DFT results

When La2ScCu2 (P4/mbm) is calculated with PBE, the volume is 24.8 Å³/atom.
We ran r²SCAN on B2C (P4/mmm) and found that its energy of formation is 0.15 eV/atom.
When Li3BiHgS4 (Cm) is calculated with r2SCAN+rVV10, the density is 4.83 g/cm³ and the cohesive energy is 3.16 eV/atom.
When Y7Ir5Te8 (Amm2) is calculated with r2SCAN+rVV10, the bulk modulus is 72 GPa.
When NiMn4Fe3O8 (R-3) is calculated with PBE+U, the density is 5.47 g/cm³.
We ran r2SCAN+rVV10 on BaAuTeF (P4/nmm) and found that its net moment is 0.00 μB/atom.
We ran r²SCAN on full-Heusler LiRhGa2 and found that its mean voltage of taking out all its Li is 0.83 V and its size of the swelling with its Li is 10.9 %.
We ran r2SCAN+rVV10 on OsBi4I2 (I4/m) and found that its energy of formation is -0.11 eV/atom.
We ran PBE on Zr2Be (I4/mmm) and found that its density is 5.73 g/cm³, its cohesive energy is 5.38 eV/atom and its states at Fermi level is 0.90 per eV per atom.
We ran r²SCAN on NiIn2S4 (P-3m1) and found that its largest atomic moment is 1.46 μB, its magnetisation is 0.00 T and its lead of parallel spins over the best other order is -5.5 meV per magnetic atom.
When BaCo3O6 (P63/m) is calculated with r²SCAN, the volume is 12.7 Å³/atom.
We ran r2SCAN+rVV10 on Nd4C6H3 (I-43d) and found that its bulk modulus is 112 GPa.
We ran r²SCAN on RbMnCrS2 (I-4m2) and found that its volume is 24.5 Å³/atom.
When Cs2ZnMnF6 (Fm-3m) is calculated with r²SCAN, the energy of formation is -2.87 eV/atom.
We ran r²SCAN on LaOs3Si2 (P6/mmm) and found that its density is 12.51 g/cm³, its energy above competing phases is 234 meV/atom, its cohesive energy is 6.67 eV/atom and its states at Fermi level is 0.37 per eV per atom.
We ran r²SCAN on TlMgVO4 (R3) and found that its volume is 18.3 Å³/atom.
We ran r²SCAN on MgNb3O6 (C2/m) and found that its energy of formation is -2.71 eV/atom.
We ran r2SCAN+U on RbCuCoF6 (Cc) and found that its energy of formation is -2.31 eV/atom.
When ilmenite NaSbO3 (R-3) is calculated with HSE06, the calculated least direct gap is 4.58 eV. As measured, it has a band gap of 3.6 eV (ilmenite).
We ran HSEsol on cristobalite-like GeSe2 (I-42d) and found that its calculated least direct gap is 2.77 eV, its density is 4.72 g/cm³ and its energy above competing phases is 10 meV/atom. Measurements on GeSe2 (P21/c) find a band gap of 2.5 eV (crystalline). Measurements on GeSe2 (orthorhombic) find a density of 4.345 g/cm³.
When TeO2 (P41212) is calculated with r²SCAN, the energy of formation is -1.06 eV/atom. In the lab, it shows a formation enthalpy of -325.5 kJ/mol (298 K).
We ran PBE on ScTi2Al (Cmcm) and found that its net moment is 0.18 μB/atom.
When Rb2HfF6 (Cmcm) is calculated with r²SCAN, the density is 5.46 g/cm³, the energy above competing phases is 5 meV/atom and the cohesive energy is 5.15 eV/atom.
When CuMn2F6 (P21/c) is calculated with r2SCAN+U, the density is 4.62 g/cm³.